| crystal | system | functional | remark | XPS chemical shift ΔEb of the Ga 2p level relative to its mean in the defect-free film [eV] |
|---|---|---|---|---|
| amorphous InGaZnO4 (cooled at 3 K/ps) | Ga atom (with a share of the trapped electrons; neighbours O at 1.85, 1.89 and 1.91 Å; nearest metal Ga at 2.57 Å; 1.72 Å from the defect) at an O vacancy (charge 0; the missing O was bonded to 1 In and 2 Ga; nearest metals Ga at 1.5 Å, Ga at 1.7 Å, In at 2.4 Å, In at 3.2 Å and Ga at 3.6 Å) | r2SCAN ΔSCF | not checked against measurements; a learned potential made the glass | -0.20 |